low-density non-crystalline InGaZnO4 (mass density 5.53 g/cm³), O atom (of a hydroxyl; neighbours Zn at 1.96 Å (which has 5 O), In at 2.14 Å (5 O); H at 0.987 Å; 0.99 Å from the defect) at interstitial H (charge -1; as a hydroxyl; nearest metals Zn at 2.3 Å, In at 2.6 Å, Zn at 2.9 Å, In at 2.9 Å and Ga at 2.9 Å) / r²SCAN ΔSCF (remark: a learned potential made the glass; metals trap two of the electrons, and in HSE06 such forms are almost never as stable as charge +1; without the cell's charged background, about 0.2 eV higher per unit of positive charge) / core-level O 1s binding-energy shift (relative to its element's mean in the defect-free film) 0.67 eV